First-principles data

1. regular Si-N bond near the nitridated SiO2/4H-SiC interface on either polar face of 4H-SiC, 0.3 Å into the amorphous SiO2 from interface 1, the Si face, (0001), of 4H-SiC against nitrided SiO2, total charge 0, reaction: among the atoms of Si-N + HCl, a step that breaks Si-C and Cl-H and forms Si-Cl, Si-C and N-H: RPBE (remark: one path at one site in one model; a more direct path may be much lower; more than one step, with one saddle converged; not checked against measurements) energy at the top of the minimum-energy path relative to the unreacted neutral site and isolated HCl 3.30 eV
2. cubic Al2Pt (Fm-3m), sulfur interstitial migration, stable configuration: substitutional S on the Pt sublattice plus the ejected Pt atom: r2SCAN+rVV10 on rescaled r2SCAN geometries (remark: not checked against measurements; the lowest interstitial has a host atom off its site, which may take a high barrier to reach; in the undisturbed crystal it would dissolve less, bind to vacancies much more strongly and perhaps move faster) migration barrier for 3D diffusion without ZPE correction 2.38 eV, ZPE-corrected 3D migration barrier (ZPE from r2SCAN) 2.39 eV
3. the reaction Ni(CH2CHCH2)(Cp)* → Ni(Cp)* + CH2CHCH2* on Al-terminated NiAl(100): optB88-vdW//rev-vdW-DF2 (remark: the same calculation in rev-vdW-DF2 missed its lab check; the saddle has no imaginary mode on a rigid slab; the barrier may be too low, as DFT didn't follow the whole path) activation energy (Ea) relative to the adsorbed reactant state 0.11 eV, transition-state energy relative to the gas-phase reactant -3.67 eV
4. a-In–Ga–Zn–O with cation ratio In:Ga:Zn = 1:4:1, O atom (neighbours Ga at 1.93 Å (which has 4 O), Zn at 1.97 Å (4 O), In at 2.24 Å (5 O), In at 2.25 Å (4 O); 2.79 Å from the defect) at an O vacancy (charge 0; the missing O was bonded to 1 In and 2 Ga; nearest metals In at 1.1 Å, Ga at 1.5 Å, Ga at 3.2 Å, Ga at 3.3 Å and Ga at 3.4 Å): r2SCAN with a full core hole (remark: such values missed their lab check; a learned potential made the glass; includes a lasting rearrangement of the glass) change in oxygen K-edge X-ray absorption onset energy from that of the same atom without the defect -0.27 eV, O K-edge XAS spectral centroid relative to that of the same atom in the absence of the defect -0.20 eV
5. non-crystalline SiO2 bearing 4.1 surface OH groups per nm², reaction O-H* + O-Al(acac)2* → (O)2Al(acac)* + Hacac (later ligand exchange; following O-H* + Al(acac)3 → O-Al(acac)2* + Hacac; the grafted Al is bonded to one O of the surface), in-plane supercell area of 1.45 nm²: rev-vdW-DF2//r2SCAN+rVV10 (remark: not checked against measurements; may be largely strain; one patch of a glass that a learned potential made) energy of reaction including desorption of the gaseous product 1.68 eV, ΔE_rxn to the adsorbed products, prior to product desorption 1.01 eV, energy required to desorb the gaseous product 0.67 eV
6. zinc-blende InP (F-43m), P on In's site next to P on In's site, charge -2, C1 symmetry, local vibrational mode: the 6th highest of 10 found about its light atoms, mostly of atoms other than the defect's P and P, in a phonon gap: r²SCAN (remark: its lab check passed, but had no case like this; further local modes may be missing) harmonic frequency ω 273 cm^-1
7. amorphous SnO2 with an O vacancy: HSE06 (relaxed in HSE06) (remark: a learned potential made the glass; not checked against measurements; the RPA puts such levels lower in energy; some of its traps are shallow in r2SCAN, and may ionise in a larger cell; at some sites another trap is over 1 eV lower) SD of the (+2/0) CTL over sites 0.60 eV, σ[ε(+2/0)] over sites, any downhill hops included for each charge state 0.53 eV, σ[ε(+2/0)] over sites, both charges kept on one site 0.53 eV
8. amorphous Ga-Zn oxide (Ga:Zn = 5:1), O atom (bonded to 3 Ga; 2.91 Å from the defect) at an O vacancy holding two H (charge 0; as two H on metals; the missing O was bonded to 3 Ga; nearest metals Ga at 1.8 Å, Ga at 2.1 Å, Ga at 2.2 Å, Ga at 3.1 Å and Zn at 3.4 Å): r²SCAN (remark: not checked against measurements; a learned potential made the glass; with the core hole its sign may differ) initial-state O 1s core-level shift (CLS) from the mean O binding energy in the defect-free film -0.06 eV, initial-state contribution to the O 1s binding energy shift, referenced to the same atom with no defect present 0.04 eV
9. (NH2 + H)/Si(100)-(2×1) (one pair per dimer, all NH2 on one side of the row), F atom (bonded to Si; 0.1 Å above the adsorbate-free surface's top heavy atom; one of 3 alike) of intact adsorbed SiF4, at a coverage of 0.85/nm²: HSE06 ΔSCF on r2SCAN+rVV10 geometries (remark: not checked against measurements) ΔBE(F 1s) vs. F bonded to Si in SiF4(g) -3.86 eV
10. (CH3)3CNH2* on hfac-precovered Ir(111) (1.9 hfac/nm²), 1.61 nm² cell, hfac: hexafluoroacetylacetonate: r2SCAN+rVV10//rev-vdW-DF2 (remark: the same calculation in rev-vdW-DF2 missed its lab check on clean surfaces; the clean surface's cell may differ in width) weakening of adsorption relative to the clean surface (positive if weaker) -0.54 eV
11. hexagonal MoP (P-6m2), vacancy-assisted rhodium migration, substitutional on the P site, paired with V_P: r²SCAN (remark: this method missed its lab check; an upper bound) Ea for diffusion at constant cv 1.55 eV
12. beta-SiC, yttrium-for-silicon substitution, defect charge +1, spin moment 2 μB, phonon-electron scattering not included: HSE06 (partly with r2SCAN force constants) + T-matrix and Boltzmann transport (remark: the same calculation in r2SCAN missed its lab check on dopants that give free carriers; the defect's scattering is probably a little low; leaves out scattering by the defect's spin or reorientation; may not be converged in the phonon mesh; from a small supercell, whose images affect the defect strongly) lattice thermal conductivity at 300 K for a defect concentration of 1 × 10¹⁷ cm⁻³ 536 W m-1 K-1, lattice thermal conductivity (LTC) with 1 × 10^18 defects/cm^3 at T = 300 K 503 W m-1 K-1, lattice thermal conductivity κl (300 K, 1e19 defects/cm³) 380 W m-1 K-1, κL at 300 K with 1 × 10²⁰ defects/cm³ 171 W m-1 K-1